First-principles data

1. ordered Al0.75Ga0.25P0.25Sb0.75 (space group Pm, monoclinic): r²SCAN density 4.190 g/cm³, ⟨d_NN⟩ 2.552 Å, lattice parameter a 7.348 Å, unit-cell parameter b 4.246 Å, c 14.11 Å, conventional-cell β 100.0 degrees
2. In4BiSb3 (indium bismuth antimonide) (space group I4mm, tetragonal): GGA-PBEsol density 7.668 g/cm³, ⟨d_NN⟩ 3.022 Å, lattice parameter a 6.829 Å, c 9.599 Å, average bond length from Bi to its 4 closest atoms 3.077 Å, average bond length from Sb to its 4 closest atoms 3.016 Å
3. Cu2HgSiS4 (space group I-42m, tetragonal): r²SCAN density 5.231 g/cm³, ⟨d_NN⟩ 2.239 Å, lattice parameter a 5.469 Å, c 10.27 Å, average bond length from Cu to its 4 closest atoms 2.304 Å [lab value: Cu2HgSiS4 (orthorhombic, Pmn21): density = 5.2271 g/cm³ (X-ray density)]
4. BAl3N2As2 (space group Cm, monoclinic): r²SCAN density 4.012 g/cm³, ⟨d_NN⟩ 1.889 Å, mean B NN distance 1.590 Å
5. Sr4Ag2Cu2BiAs3 (space group Imm2, orthorhombic): r²SCAN density 6.189 g/cm³, ⟨d_NN⟩ 2.817 Å, lattice parameter a 4.512 Å, unit-cell parameter b 17.10 Å, c 7.837 Å, average bond length from As to its 3 closest atoms 2.575 Å
6. IrRh4Cu2 intermetallic (space group Imm2, orthorhombic): r²SCAN density 13.07 g/cm³, ⟨d_NN⟩ 2.624 Å, lattice parameter a 2.687 Å, unit-cell parameter b 3.740 Å, c 18.48 Å, average bond length from Rh to its 12 closest atoms 2.659 Å
7. La8As2PNS3 (space group C2/m, monoclinic): r²SCAN density 5.544 g/cm³, ⟨d_NN⟩ 2.844 Å, lattice parameter a 14.52 Å, unit-cell parameter b 8.448 Å, c 8.362 Å, conventional-cell β 125.0 degrees
8. Y3ScGe8 (yttrium scandium germanide) (space group C222, orthorhombic): r²SCAN density 5.824 g/cm³, ⟨d_NN⟩ 2.688 Å, lattice parameter a 5.533 Å, unit-cell parameter b 16.61 Å, c 5.537 Å, average bond length from Y to its 12 closest atoms 3.196 Å
9. Ru4AlGe5 (ruthenium aluminum germanide) (space group Amm2, orthorhombic): r²SCAN density 9.253 g/cm³, ⟨d_NN⟩ 2.583 Å, lattice parameter a 4.508 Å, unit-cell parameter b 4.511 Å, c 14.02 Å, average bond length from Al to its 14 closest atoms 2.802 Å
10. Ag3AsO4 (space group R3c): r²SCAN density 6.623 g/cm³, ⟨d_NN⟩ 1.915 Å, lattice parameter a 8.675 Å, c 10.68 Å, average bond length from As to its 4 closest atoms 1.711 Å [lab value: Ag3AsO4 (P-43n): density = 6.657 g/cm³]
11. ordered Sn0.5Si0.25Ge0.25N (space group Cm, monoclinic): r²SCAN density 6.171 g/cm³, ⟨d_NN⟩ 1.889 Å, lattice parameter a 9.074 Å, unit-cell parameter b 5.579 Å, c 4.997 Å, conventional-cell β 123.0 degrees
12. Ba9Bi2AsO3 (space group P-3m1, trigonal): r²SCAN density 6.265 g/cm³, ⟨d_NN⟩ 2.917 Å, lattice parameter a 7.635 Å, c 9.327 Å, average bond length from Bi to its 12 closest atoms 3.828 Å, average bond length from As to its 12 closest atoms 3.788 Å
13. PdCuAgAu5 intermetallic (space group C2/c, monoclinic): r²SCAN density 15.89 g/cm³, ⟨d_NN⟩ 2.781 Å, conventional-cell β 91.39 degrees, average bond length from Au to its 12 closest atoms 2.882 Å, average bond length from Ag to its 12 closest atoms 2.859 Å
14. ordered CaAs0.25P1.75 (space group Cm, monoclinic): r²SCAN density 3.034 g/cm³, ⟨d_NN⟩ 2.503 Å, lattice parameter a 8.178 Å, unit-cell parameter b 7.413 Å, c 8.542 Å, conventional-cell β 107.1 degrees
15. LiCu2TaS4 (lithium copper tantalum sulfide) (space group P-42m, tetragonal): GGA-PBEsol density 4.140 g/cm³, ⟨d_NN⟩ 2.332 Å, lattice parameter a 5.445 Å, c 5.997 Å, average bond length from S to its 4 closest atoms 2.370 Å
16. La3Al3TlSn2 (space group Cm): r²SCAN density 6.344 g/cm³, ⟨d_NN⟩ 2.838 Å, lattice parameter a 12.06 Å, unit-cell parameter b 4.550 Å, c 9.139 Å, conventional-cell β 101.3 degrees
17. KCdFBrCl (space group Pm, monoclinic): HSE density 3.380 g/cm³, ⟨d_NN⟩ 2.465 Å, lattice parameter a 7.469 Å, unit-cell parameter b 4.067 Å, c 9.878 Å, conventional-cell β 110.6 degrees
18. MgNi3PdAg4 intermetallic (space group Imm2, orthorhombic): r²SCAN density 9.259 g/cm³, ⟨d_NN⟩ 2.599 Å, lattice parameter a 3.840 Å, unit-cell parameter b 8.314 Å, c 8.294 Å, average bond length from Pd to its 12 closest atoms 2.733 Å
19. TaMnNi5Rh (space group Pmmm): r²SCAN density 10.82 g/cm³, ⟨d_NN⟩ 2.532 Å, lattice parameter a 3.655 Å, unit-cell parameter b 5.137 Å, c 5.168 Å, average bond length from Rh to its 12 closest atoms 2.600 Å
20. Ba4CoNi3Ga8 (space group Cm): r²SCAN density 6.374 g/cm³, ⟨d_NN⟩ 2.640 Å, lattice parameter a 8.172 Å, unit-cell parameter b 14.18 Å, c 6.372 Å, conventional-cell β 108.7 degrees
21. AgTeCl2F4 (space group I4/mmm, tetragonal): r²SCAN density 3.433 g/cm³, ⟨d_NN⟩ 2.147 Å, lattice parameter a 6.078 Å, c 10.01 Å, mean Cl NN distance 2.459 Å
22. HfTaGe (hafnium tantalum germanide) (space group Pnma, orthorhombic): r²SCAN density 13.25 g/cm³, ⟨d_NN⟩ 2.676 Å, lattice parameter a 6.996 Å, unit-cell parameter b 3.633 Å, c 8.522 Å, average bond length from Ta to its 6 closest atoms 2.708 Å
23. Ir2Rh3Pt2 intermetallic (space group C2/m, monoclinic): r²SCAN density 17.99 g/cm³, ⟨d_NN⟩ 2.694 Å, lattice parameter a 8.619 Å, unit-cell parameter b 3.850 Å, c 6.088 Å, conventional-cell β 98.23 degrees
24. Ni7PdCu4Sn4 (space group Pmmm): r²SCAN density 9.734 g/cm³, ⟨d_NN⟩ 2.606 Å, lattice parameter a 3.689 Å, unit-cell parameter b 7.528 Å, c 7.657 Å, average bond length from Pd to its 12 closest atoms 2.703 Å